Calculated properties

- hafnium molybdenum cobalt silicide (HfMoCo2Si2) [No. 31]: r2SCAN meta-GGA (remark: doubtful: the average over energy may be far from the value at the Fermi level itself, and can even change the other way) density of states within about 0.4 eV of the Fermi level 0.547 states/eV per atom
- intermetallic MgSc7 [No. 187], neutral Sc vacancy defect (Vac_Sc) (site 2 of 3), periodic cell with 24 atoms: r2SCAN meta-GGA density of states within about 0.4 eV of the Fermi level 1.632 states/eV per atom
- titanium tantalum niobium carbide (TiTaNb2C2) [No. 156]: DFT (PBEsol) density of states within about 0.4 eV of the Fermi level 0.593 states/eV per atom
- intermetallic PtAg3Cu4 [No. 8]: PW91 density of states within about 0.4 eV of the Fermi level 0.306 states/eV per atom
- TiMoSe2Te2 [P3m1], neutral Se-on-Mo antisite, 24-atom cell: rVV10 density of states within about 0.4 eV of the Fermi level 0.620 states/eV per atom
- NiAs-type AlAs: SCAN density of states within about 0.4 eV of the Fermi level 0.176 states/eV per atom
- AsGa6N3P2 [No. 1]: DFT (PBEsol) density of states within about 0.4 eV of the Fermi level 0.052 states/eV per atom
- bcc Nb, neutral H interstitial (H_i), periodic cell with 32 atoms: r²SCAN+SOC density of states within about 0.4 eV of the Fermi level 1.264 states/eV per atom
- L12 Fe3Ni [No. 221], neutral B interstitial (B_i), periodic cell with 32 atoms: DFT (PBEsol) density of states within about 0.4 eV of the Fermi level 1.363 states/eV per atom, spin polarisation near the Fermi level 12.32 %, largest spin moment on one atom 1.823 μB
- TaNb4N5 [Amm2], Cl substituting for N (site 5 of 5), 20% Cl: WC density of states within about 0.4 eV of the Fermi level 0.310 states/eV per atom
- W3Mo5N8 [P3m1], O substituting for N (site 5 of 8), 12.5% O: DFT (PBE) density of states within about 0.4 eV of the Fermi level 0.474 states/eV per atom
- Cu3Au-type MnPt3, In at the Mn position (In_Mn), substituted fraction x = 1/8: DFT (PBE) density of states within about 0.4 eV of the Fermi level 0.788 states/eV per atom, spin polarisation near the Fermi level 23.74 %, net spin moment of the cell 30.2 μB, largest spin moment on one atom 3.807 μB
- L12 Ni3Pt [Pm-3m], neutral Ni vacancy, 32-atom cell: r2SCAN meta-GGA density of states within about 0.4 eV of the Fermi level 1.149 states/eV per atom, spin polarisation near the Fermi level -71.11 %, net spin moment of the cell 22.36 μB, largest spin moment on one atom 0.991 μB
- Sn [Fm-3m], neutral O interstitial, 27-atom cell: r2SCAN meta-GGA (remark: doubtful) density of states within about 0.4 eV of the Fermi level 0.535 states/eV per atom
- VPBr [P63mc], Cl substituting for Br, 1 in 8: r²SCAN+rVV10 (remark: doubtful) density of states within about 0.4 eV of the Fermi level 0.474 states/eV per atom, spin polarisation near the Fermi level -16.97 %
- titanium silicide (TiSi) [No. 65], Zr at the Ti position (Zr_Ti), substituted fraction x = 1/16: DFT (PBE) density of states within about 0.4 eV of the Fermi level 0.621 states/eV per atom
- intermetallic NbWMo [No. 156], neutral W antisite on the Nb site (W_Nb), periodic cell with 27 atoms: r2SCAN meta-GGA density of states within about 0.4 eV of the Fermi level 0.444 states/eV per atom
- niobium tungsten molybdenum selenide (NbW2MoSe8) [No. 25]: rSCAN (remark: doubtful) density of states within about 0.4 eV of the Fermi level 0.268 states/eV per atom
- GeSe2 [No. 205]: DFT (PBEsol) density of states within about 0.4 eV of the Fermi level 0.227 states/eV per atom
- iron tantalum sulfide (FeTaS4) [No. 187], neutral S vacancy defect (Vac_S) (next to 3 Ta), periodic cell with 24 atoms: PBE+D3(BJ) density of states within about 0.4 eV of the Fermi level 0.520 states/eV per atom, spin polarisation near the Fermi level -12.20 %, net spin moment of the cell 5.435 μB, largest spin moment on one atom 1.447 μB
- alpha-Zr [P63/mmc], Hf substituting for Zr, 4.17% Hf: r2SCAN meta-GGA density of states within about 0.4 eV of the Fermi level 0.926 states/eV per atom
- Au3AgIn [P3m1], neutral In-on-Au antisite (next to 3 Ag, 6 Au and 2 In), 30-atom cell: DFT (PBE) density of states within about 0.4 eV of the Fermi level 0.312 states/eV per atom
- Pt4S8SeSn4Te7 [No. 156]: DFT-LDA density of states within about 0.4 eV of the Fermi level 0.378 states/eV per atom
- rock-salt CTa, neutral C vacancy defect (Vac_C), periodic cell with 32 atoms: r2SCAN meta-GGA density of states within about 0.4 eV of the Fermi level 0.303 states/eV per atom
- barium tantalum oxide (BaTaO3) [No. 166], La at the Ta position (La_Ta), doped with 14.3% lanthanum and biaxially strained by -2% in the (111) plane: DFT (PBEsol) density of states within about 0.4 eV of the Fermi level 0.205 states/eV per atom
- intermetallic Li2MgBi [No. 123], Sb at the Bi position (Sb_Bi), substituted fraction x = 1/8: r2SCAN meta-GGA (remark: doubtful) density of states within about 0.4 eV of the Fermi level 0.216 states/eV per atom
- Sr2CuO2Br2 [I4/mmm]: optB88-vdW density of states within about 0.4 eV of the Fermi level 0.145 states/eV per atom
- intermetallic Ta3Al5 [No. 123], In at the Al position (In_Al) (next to 8 Al and 4 Ta), substituted fraction x = 1/20: r²SCAN+rVV10 density of states within about 0.4 eV of the Fermi level 0.376 states/eV per atom
- CGeSn2 [No. 115], Sb at the Ge position (Sb_Ge), substituted fraction x = 1/8: DFT (PBE) density of states within about 0.4 eV of the Fermi level 0.219 states/eV per atom
- ruthenium cobalt silicide (RuCo4Si10) [No. 12], Fe at the Co position (Fe_Co) (site 1 of 2), substituted fraction x = 1/8: DFT (PBE) density of states within about 0.4 eV of the Fermi level 0.426 states/eV per atom
- intermetallic AlZr [No. 187]: r²SCAN+rVV10 density of states within about 0.4 eV of the Fermi level 0.959 states/eV per atom
- intermetallic Al2MnCu [No. 123]: DFT (PBEsol) (remark: doubtful: the average over energy may be far from the value at the Fermi level itself, and can even change the other way) density of states within about 0.4 eV of the Fermi level 0.489 states/eV per atom, spin polarisation near the Fermi level -27.27 %